Formula & Space group & Case & Functional & Result \\
\hline
Ga$_4$Ge$_3$SiO$_8$N$_4$ & P2 & temperature: 300, bands: hse06, carriers: electrons, doping: 19 & derived from HSE06 and from r2SCAN's bands fitted to HSE06's (with spin-orbit coupling) & calculated band gap with spin-orbit coupling 4.01 eV \\
domeykite (Cu$_3$As) & - & (110) facet & DFT-r2SCAN & work function 4.53 eV \\
V5CN4 & P-6m2 & - & DFT-PBEsol & formation energy -1.14 eV/atom \\
CuBe$_4$CoO$_6$ & R$\bar{3}$m & - & r2SCAN+U & formation energy -2.37 eV/atom \\
Sc3Se4 & C2/m & - & DFT-r2SCAN & shear modulus 42 GPa; Young's modulus 101 GPa \\
AgCrS$_2$ & R3m & - & DFT-r2SCAN & calculated band gap 1.44 eV \\
KSnSb & R$\bar{3}$m & temperature: 300, bands: hse06, carriers: electrons, doping: 19 & AMSET without the carriers' screening of phonons (r2SCAN's bands fitted to HSE06's, with spin-orbit coupling) & Seebeck coefficient with 10¹⁹ electrons per cm³ at 300 K by AMSET -273 μV/K; peak power factor with electrons at 300 K by AMSET 30.6 μW/(cm K²); peak power factor with electrons at 300 K by AMSET along the best axis 37.1 μW/(cm K²); ratio of the best axis's peak power factor with electrons at 300 K by AMSET to the worst axis's at that doping 2.1; peak figure of merit with electrons at 300 K for an assumed lattice 0.60 \\
In$_2$TeSe$_4$ & C2/m & - & TASK & calculated excess of the least direct gap over the band gap in TASK 0.36 eV \\